First-principles data

MgAs4(100) (P4_12_12) with a boron phosphide (110) (F-43m) overlayer was studied in r2SCAN+rVV10 with HSE06 band edges, where its valence band offset ΔEv (positive if lower in MgAs4) equals -0.28 eV and its conduction band offset ΔEc (positive if lower in MgAs4) equals 0.27 eV. zinc sulfide (100) (F-43m) with a copper(I) bromide (100) (F-43m) overlayer, coincidence cell 2 was studied in r2SCAN+rVV10 with HSE06 band edges (remark: not checked against measurements), where its valence band offset ΔEv (positive if lower in ZnS) equals 1.23 eV and its conduction band offset ΔEc (positive if lower in ZnS) equals 0.01 eV. aluminum phosphide (110) (F-43m) with a strontium hydride bromide (001) (P4/nmm) overlayer was studied in r2SCAN+rVV10 with HSE06 band edges, where its valence band offset ΔEv (positive if lower in AlP) equals -0.73 eV and its conduction band offset ΔEc (positive if lower in AlP) equals 1.78 eV. zirconium silicate (100) (I4_1/amd) with an aluminum carbide (0001) (R-3m) overlayer was studied in r2SCAN+rVV10 with HSE06 band edges, where its valence band offset ΔEv (positive if lower in ZrSiO4) equals 4.32 eV and its conduction band offset ΔEc (positive if lower in ZrSiO4) equals -0.02 eV. Within r2SCAN+rVV10 with HSE06 band edges, Hf2N2S(01-11) (P-3m1) with a bismuth orthosilicate (110) (I-43d) overlayer is found to have a valence band offset ΔEv (positive if lower in Hf2N2S) of -1.97 eV. Within r2SCAN+rVV10 with HSE06 band edges, dysprosium oxide (110) (Ia-3) with a lead selenide (110) (Fm-3m) overlayer (remark: 4f levels left out) is found to have a valence band offset ΔEv (positive if lower in Dy2O3) of 2.35 eV. Within r2SCAN+rVV10 with HSE06 band edges, I4mm BaSrTi2O6(110) [perovskite (100)] on Fm-3m CaS(100) is found to have a valence band offset ΔEv (positive if lower in CaS) of -1.72 eV and a conduction band offset ΔEc (positive if lower in CaS) of -1.81 eV. Within r2SCAN+rVV10 with HSE06 band edges, barium titanate (100) (P4mm) with a BST50(110) (I4mm) [perovskite (100)] overlayer is found to have a valence band offset ΔEv (positive if lower in BaTiO3) of -0.09 eV and a conduction band offset ΔEc (positive if lower in BaTiO3) of -0.07 eV.